Computed values

When the (11-20) face of GeO3Zn ilmenite (5.0 Å thin film) is calculated with MACE-MPA-0 (machine-learned potential), the specific surface energy is 0.9 J m-2.

We ran MACE-MPA-0 (machine-learned potential) on the (111) surface of Pt in Fm-3m (6.9 Å film) and found that its specific surface energy is 1.6 J m-2. Experimentally, Pt (Fm-3m) has a mean surface energy of 2.28 J/m² (solid at melting point).

When the (001) face of AlMg in Fd-3m, no. 227 (8.5 Å thin film) is calculated with MEAM (force field), the specific surface energy is 0.7 J m-2.

When the (110) face of bcc Li (9.7 Å thin film) is calculated with DFT (PBE), the specific surface energy is 0.5 J m-2.

When the (010) surface of PbSnTe2 in C2/m (4.6 Å film) is calculated with DFT (PBE), the specific surface energy is 0.2 J m-2.

We ran DFT (LDA) on the (11-20) face of AgAl6 in R-3, no. 148 (7.5 Å thin film) (remark: doubtful: it includes the strain energy of another functional's geometry) and found that its specific surface energy is 1.1 J m-2.

We ran PET-OMat-S (machine-learned potential) on the (110) surface of TaCo2Ag in Fm-3m (8.5 Å film) and found that its specific surface energy is 1.8 J m-2.

We ran DFT (PBEsol) on the (11-20) surface of NaNbSe2 in P63/mmc (3.5 Å film) and found that its specific surface energy is 0.9 J m-2.

We ran DFT (r2SCAN) on the (010) face of NbO8Ta2Ti in Imm2, no. 44 (6.9 Å thin film) (remark: doubtful: it includes the strain energy of another functional's geometry) and found that its specific surface energy is 0.9 J m-2.

When the (100) face of t-O2Zr (10.9 Å thin film) is calculated with DFT (r2SCAN), the specific surface energy is 1.3 J m-2. In experiments on O2Zr (tetragonal, P42/nmc), the mean surface energy is 0.9 J/m² (nanostructure, surface enthalpy, nanocrystalline samples, area from XRD crystallite size, oxide melt solution calorimetry).

When the (100) face of AlLi2O4V in Pmmn, no. 59 (10.1 Å thin film) is calculated with CHGNet 0.3.0 (machine-learned potential), the specific surface energy is 0.4 J m-2.

We ran BLYP on the (11-20) face of NaS2Y in R-3m, no. 166 (8.0 Å thin film) (remark: doubtful: it includes the strain energy of another functional's geometry) and found that its specific surface energy is 0.7 J m-2.